We ran HSE06 ΔSCF on r2SCAN+rVV10 geometries on a surface Zn atom (bonded to 4 O; 1.3 Å below the adsorbate-free surface's top heavy atom; one of 2 alike) beside the adsorbed product of the step O-ZnEt* + N2O → O-Zn(OEt)* + N2 (earlier: ZnEt2 binds at O-H and loses Et as C2H6) on hydroxylated (0001) surface of wurtzite ZnO with 5.6 bridging OH groups per nm² (coverage 0.92 × 10¹⁴ cm⁻²) (remark: its lab check passed, but had no case like this; the slab has an unscreened polarization field; the slab's own field lowers the top's lines by roughly 0.2 eV against the substrate's; its calibration, in a metal, may not carry over; the product may have lower forms) and found that its EB(Zn 2p3/2) (adsorbate-free surface E_vac = 0, calibrated to one experimental line) is 1024.53 eV.
When an ordered substitutional alloy with Sc occupying 1/16 of the Cu sites in Cu in Fm-3m (neutral Im-3m Cu15Sc cell, [110] uniaxial tensile loading, all other stresses relaxed to zero) is calculated with r²SCAN, the length of the most stretched Cu–Cu bond at 6.2% tensile strain is 2.715 angstrom, the length of the most stretched Cu–Cu bond at 7.5% tensile strain is 2.759 angstrom and the length of the most stretched Cu–Cu bond at 10% tensile strain is 2.845 angstrom.
When an ordered monolayer of the phosphonic acid C12H27O3P (R-PO(OH)2 → RPO3H* + ½ H2, R = dodecyl) on bare (0001) surface of θ-TaN ending in an Ta layer is calculated with rev-vdW-DF2 (remark: not checked against measurements; the uncoated surface has a lower, rebuilt form; a small difference, which magnifies errors; at one density or more, a head's P has sunk onto the metal, so it's no plain phosphonate; at one density or more, a packing with broken molecules is lower, so the layer may not last; at one density or more, a proton has passed between the heads, so the equation gives their average form; at one density or more, a packing that reacted further is lower, so the layer may not last), the ΔE per added molecule (3.36 → 3.84 molecules/nm², ΔE < 0 favorable) is -7.3 eV.
We ran r²SCAN on an interstitial fluorine atom in tetragonal perovskite PbTiO3 (remark: the guest may have taken a host atom's site; this charge state isn't settled) and found that its dNN(F–Ti) at q = +3 is 1.92 angstrom.
We ran RPBE on C at the Σ5 (310)[001] symmetric tilt grain boundary in bcc W (solute concentration per unit boundary area: 1.26 nm⁻²) (remark: the same calculation in r2SCAN missed its lab check) and found that its strongest-binding-site segregation energy, relative to the most stable site in bulk W (negative if bound) is -2.59 eV.
We ran PBE0-D3(BJ)/SMD//B3LYP-D4 on the rupture of the Si–N linkage of Si(NHSiH3)2(NH2)–NHSiH3 (a molecular model of silicon nitride) by H3PO4 and H3O⁺ acting together in water (associative route in 1 M pre-associated etchant with 3 extra explicit solvent waters, an alternative to the lowest-lying route located) (remark: this method missed its lab check; rough, as a constrained structure stands in for a saddle; ωB97M-V's Si-N barriers are far below those from measured etch rates) and found that its largest free energy barrier at 25 °C measured from the reactants or any preceding minimum is 49.7 kJ/mol.
We ran rev-vdW-DF2 on the band of the bend of OH bonded to Si (mixed with the Si-O stretch of OH bonded to Si; motion of the slab's own bonds; the 3rd highest in wavenumber of 3 such; 3 modes per cell) at the reacting site after the step O-H* + RuCpEt(CO)2 → O-Ru(C5H5)(CO)2* + C2H6 on (101) surface of α-cristobalite SiO2 with 4.9 Q³ silanols/nm² (computational cell 1.6 nm² in area) (remark: such values missed their lab check in r2SCAN+rVV10; the product may have lower forms) and found that its harmonic freq. (intensity-weighted avg.) is 872 cm^-1.
We ran r²SCAN on Te on As's site next to a vacancy of As in CuAu-I ordered InGaAs2 in P-4m2 (In and Ga in alternate (001) planes (the real alloy is mostly random), charge +2) (remark: such values missed their lab check, which had only other elements; one k-point can split like atoms by about 0.3 eV) and found that its initial-state ΔBE(Ga 2p) vs. defect-free crystal (single atom at r = 4.9 Å from defect center) is 0.84 eV.
We ran RPBE on r2SCAN geometries on scandium diffusing by the vacancy mechanism in CuAl2 in I4/mcm (substitutional on the Al site, paired with V_Al) (remark: not checked against measurements) and found that its solute–vacancy binding enthalpy at 0 K (positive when the pair is bound) is 1.07 eV.
We ran HSE06 on zinc replacing hafnium in HfZrO4 in Pc (polar orthorhombic phase, Hf and Zr in alternate (001) planes, charge -1, spin 1/2, about C1 symmetry, nucleus: Zr with 7 O at 2.01 to 2.28 Å, 2.28 Å from the atom with the most spin) (remark: this charge is never the stable one; the isotropic part is numerically unsure by about 3 MHz; the isotropic part lacks core polarization) and found that its ⁹¹Zr hyperfine interaction tensor eigenvalue closest to zero is 8.57 MHz, its ⁹¹Zr hyperfine interaction tensor eigenvalue of second-largest magnitude is 8.86 MHz and its largest-magnitude principal value of the ⁹¹Zr hyperfine tensor is 9.31 MHz.
When OH⁻ attack on a SiF3-OSiH3 cluster representing SiO2 with Si–O bond rupture in aqueous medium (without additional explicit water molecules, etchant 1 mol L⁻¹, associative route) is calculated with ωB97M-V/SMD//B3LYP-D4 (remark: this method missed its lab check; with so few waters the separated reactants lie too high, so the etchant seems too reactive), the reactant complex (RC) electronic energy relative to infinitely separated reactants is -8.3 kJ/mol, the E_elec rel. to isolated reactants (INT, adduct) is -182.0 kJ/mol, the ΔE(TS2, Si–O cleavage + H transfer) vs. separated reactants is -81.5 kJ/mol and the E_elec(PC) rel. to isolated reactants is -127.7 kJ/mol.
We ran LC-ωPBE-D3(BJ)/SMD//B3LYP-D4 on the attack of aqueous HF on Si(SiH3)3–H (molecular model of Si) with Si–H bond rupture (microsolvated by 6 extra waters, 1 mol/L etchant, associative route) (remark: this method missed its lab check; in ωB97M-V/SMD it lies below a neighboring minimum, so is no barrier from that side) and found that its G_rel of the 1st TS (Si–F formation with 2-fold H transfer, 25 °C, separated reactants as reference) is 78.0 kJ/mol.
We ran r²SCAN on N on O's site next to Si on Al's site in theta-Al2O3 in C2/m (charge 0, at a 4-fold site of O, Cs symmetry, atom: the defect's Si, with 1 N and 3 O as neighbours) and found that its Einstein frequency along the stiffest axis (all other atoms fixed) is 671 cm^-1, its Einstein wavenumber along the intermediate principal axis (all other atoms fixed) is 634 cm^-1 and its Einstein wavenumber along the softest principal axis (all other atoms fixed) is 578 cm^-1.
When the reaction Ru(dmpd)2* → Ru(dmpd)* + dmpd* on Ru(10-15) precovered with 5.9 NH per nm² (1.69 nm² cell, dmpd: 2,4-dimethylpentadienyl) is calculated with harmonic transition-state theory on r2SCAN+rVV10//rev-vdW-DF2 (remark: the same calculation in rev-vdW-DF2 missed its lab check on clean surfaces' barriers; the layer rearranges into a higher form than its reference, and a lower one may exist; the search may have missed a lower arrangement of the layer; may be too fast, as any rise to the separated fragments isn't counted; DFT didn't follow the whole path), the log10 k_fwd (s⁻¹) at 200 °C is 11.3, the log10 k_fwd (s⁻¹) at 300 °C is 11.8, the log10 k_fwd (s⁻¹) at 400 °C is 12.1 and the log10 of the reactive sticking probability at 300 °C, assuming no blocking by the layer is 0.0.
When the pre-reactive complex for the protonolysis reaction Rh(NH2)Cl2 + NH3 → Rh(NH2)2Cl + HCl in the gas phase (spin triplet) is calculated with ωB97X-D3(BJ), the ΔS with respect to the free reactants at 298 K and 1 bar is -146.2 J/(mol K), the q_Hirshfeld (first reactant fragment) is -0.24 e and the net spin population (α − β) on the first reactant moiety is 1.99.
We ran r2SCAN+rVV10 on ClF3 on hydroxylated bixbyite Y2O3(111) with 3.1 bridging OH per nm² (coverage 0.52 per nm², reacted: split into F2Cl (on O and Y) and F (on Y), 1 Cl-F bond opened) (remark: not checked against measurements; other products may be lower) and found that its adsorption energy with surface reaction, referenced to the gas-phase molecule (exothermic negative) is -4.70 eV.